Simulation summary

r2SCAN+rVV10 predicts that Mo3AsTe3 (P63/m) has a ρ of 7.98 g/cm3, a signed distance to the hull of all other phases (positive above) of 133 meV per atom, an atomisation energy per atom of 4.26 eV per atom and a DOS at E_F of 0.43 per eV per atom. r2SCAN, with faces that a learned potential relaxed and DFT didn't gives Al3BaK2Si3 (P63/mcm) (face: (0 0 1)) an E_f (5 nm NP, from slabs relaxed by MLIP, not DFT) of -0.041 eV per atom. r2SCAN+rVV10 gives BiTlCs2Se3 (P213) an average volume per atom of 37.5 Å3/atom. r2SCAN+rVV10 predicts that GaKGeSe4 (I-4) has a ρ of 4.09 g/cm3 and an atomisation energy per atom of 3.44 eV per atom. Measurements on GaKGeSe4 (monoclinic) find a density of 4.136 g/cm³ (from X-ray cell). r²SCAN gives NiZr2Si4SbTe (P4/nmm) a signed distance to the hull of all other phases (positive above) of 13 meV per atom and a DOS at E_F of 0.19 per eV per atom. r²SCAN gives a (100) slab of Pd3B2 (Pbcn) a γ_surf of 1.17 J/m^2. r²SCAN gives VY6O12 (R-3) a net spin moment of 0.05 Bohr magnetons per atom. r2SCAN+rVV10 gives a (101) slab of In2ZnSiP4 (I-42m) a γ_surf of 1.02 J/m^2. r2SCAN+DMFT at 600 K with U = 3 eV and a fixed double counting, paramagnetic predicts that Ni7Pd2 (Immm) (u: 3.0, double counting: fixed, kelvin: 600) has a band gap of the paramagnetic state from DMFT of 0.0 eV, an effective mass enhancement from dynamical mean-field theory of 1.32 and a DMFT long-time local moment along one axis in the paramagnetic state, maximum over sites of 0.30 Bohr magnetons. r²SCAN predicts that a (112) slab of Be2Ni5Ta (P4/mmm) has an energy of hydrogen adsorption with the regularized-restored SCAN (r²SCAN) functional of -0.76 eV, an energy of nitrogen adsorption with the regularized-restored SCAN (r²SCAN) functional of -1.00 eV and a r2SCAN adsorption energy of H relative to that of N of 0.24 eV. r2SCAN+U+rVV10 predicts that TaMn2Cu3O6 (C2/m) has a net spin moment of 0.00 Bohr magnetons per atom. r²SCAN gives ZnW7 (C2/m) an E_f of 0.03 eV per atom. r2SCAN+rVV10 predicts that the (110) surface of Cs2InGaF6 (Fm-3m) has a γ_surf of 0.35 J/m^2. r2SCAN+rVV10 predicts that AuBeAgO4 (Cmme) has a computed bandgap of 0.42 eV. r²SCAN predicts that Fe5SiN6 (C2) (remark: the magnetic order is undecided) has a maximum local magnetic moment of 3.25 Bohr magnetons, a μ_0M_s of 0.36 T, an unsigned degree of spin polarisation at E_F of 100 % and a magnetic energy difference ΔE = E_other − E_FM (lowest-energy other order) of -510 meV per magnetic atom. the study of a defect (r2SCAN, against HSE06's band edges) predicts that interstitial H in cubic BAs (F-43m) has a ΔE_f of the defect at midgap under optimal growth conditions for its formation of 3.05 eV. a constant relaxation time in r2SCAN with spin-orbit coupling gives Ag4Tl5LiS10 (I-4) (temperature: 300, doping: 20) an n-type Seebeck coefficient S (CRTA, n = 10²⁰ cm⁻³, T = 300 K) of -25 μV/K and a Seebeck coefficient at room temperature and a hole concentration of 10²⁰ cm⁻³ in the constant relaxation time approximation of 196 μV/K. r²SCAN predicts that V2NaO5 (C2/m) has a net spin moment of 0.00 Bohr magnetons per atom. HSE predicts that ordered KTa0.5Nb0.5O3 (P4/mmm) has an E_f of -2.66 eV per atom. r2SCAN+rVV10 gives a neutral Te vacancy in Li2Ba2AgAsTe2 (P3m1) a total magnetic moment difference (cell with one vacancy minus perfect cell) of 1.02 Bohr magnetons. r2SCAN+rVV10 gives Cs2C14As3 (P-1) (remark: the magnetic order is undecided) a maximum local magnetic moment of 0.07 Bohr magnetons, a μ_0M_s of 0.01 T and an unsigned degree of spin polarisation at E_F of 67 %. r²SCAN predicts that KSCN (Pbcm) has a stabilisation energy of the self-trapped hole relative to the delocalised hole of 0.30 eV and a position of the hole polaron level relative to the valence band edge of 0.96 eV. r²SCAN predicts that Nb31Se4S4 (C2/m) has an elastic shear modulus of 39 GPa and an E of 103 GPa. r2SCAN+rVV10 predicts that Ga2AlN3 (Imm2) has a compression modulus of 204 GPa.